According to HSE, SrGeV$_2$O$_8$ (1 0 0) (C2/m, No. 12) (t$_{film}$ = 8.4 Å) has a computed direct band gap of 2.584 eV.
According to GGA-PBEsol, a neutral As vacancy (site 2 of 2) in Y4As3Te (P63/mmc) (48-atom cell) has a mean density of states in a window of roughly ±0.4 eV centred on E$_F$ of 0.293 states/eV per atom.
According to r2SCAN+SOC, the (001) surface of TiW2 (I4/mmm) (14.2 Å film) has a vacuum work function of 4.06 eV.
At the r2SCAN+SOC level, the neutral Si vacancy (VSi) (site 2 of 4) in Sn$_3$Si$_2$ (Cm, No. 8) (30-site supercell) shows a mean density of states in a window of roughly ±0.4 eV centred on E$_F$ of 0.233 states/eV per atom.
At the GGA-PBEsol level, Fr$_2$HgF$_2$Cl$_2$ (1 0 0) (I4/mmm, No. 139) (t$_{film}$ = 12.4 Å) shows an ionization potential (IP) of 5.38 eV.
According to vdW-DF3-opt1, a neutral H interstitial in SrAg4In8 (C2/m) (26-atom cell) has a mean density of states in a window of roughly ±0.4 eV centred on E$_F$ of 0.328 states/eV per atom.
According to TM, the (100) surface of Pb2HfRuO6 (I4/m) (11.3 Å film) has a largest single-site spin moment (m$_{max}$) of 1.325 Bohr magnetons.
According to r²SCAN, Cd substituting for Nb in InNbO4 (P2/c) (1 in 4) has a unit-cell edge length a of 4.849 angstrom, a unit-cell parameter b of 5.879 angstrom, a unit-cell parameter c of 5.252 angstrom, a mean distance between the dopant and its 6 nearest neighbours of 2.197 angstrom and a lattice volume change on a per-atom basis of 3.178 %.